Calculated properties

Crystal & System & Functional & Remark & Result \\
\hline
bare (110)-oriented NiAl surface & ordered monolayer of the thiol C11H24OS (R-SH → RS* + ½ H2, R = 11-hydroxyundecyl), 3.46 molecules per nm², 2 per cell & rev-vdW-DF2 & not checked against measurements & reaction energy per molecule (from the uncoated surface and the gas, negative if favourable) -2.05 eV; reaction energy per area (from the uncoated surface and the gas, negative if favourable) -7.1 eV/nm²; work function of the uncoated surface 4.89 eV \\
amorphous Al2O3 on amorphous InGaZnO4 & added S atom (bonded to 3 O at 1.51 to 1.61 Å; 2.3 Å into the amorphous InGaZnO4 from the interface) at an O vacancy with added S (charge +6; 2.3 Å into the amorphous InGaZnO4 from the interface) in a stack & r2SCAN ΔSCF on HSE06 geometries & atoms' shifts narrowly missed their lab check; one small model of the interface; includes a wider rearrangement of the stack; an unsure alignment; atoms move off their sites; the passivant doesn't stay bonded at the defect & core-level S 2p3/2 binding energy (from the valence band maximum of amorphous InGaZnO4, calibrated to one measured line) 167.10 eV \\
Na at the coincidence interface of Mo(001) with TiN(001) & one solute atom per 0.79 nm², matched at 8:9 surface cells, rotated by 45°, TiN strained by -0.7% and -0.7% & r²SCAN & not checked against measurements; an idealized interface, with no sites tried inside the TiN & free-surface segregation energy from a substitutional site in bulk Mo (negative if bound) (solute on the Mo fracture surface) -4.15 eV \\
Zn_5/graphene & unreacted with the surface & GGA-PBEsol & the same calculation in r2SCAN+rVV10 missed its lab check; a larger cell may hold a lower, longer shape & energy of the heaped or upright form less the flat-lying form -0.55 eV \\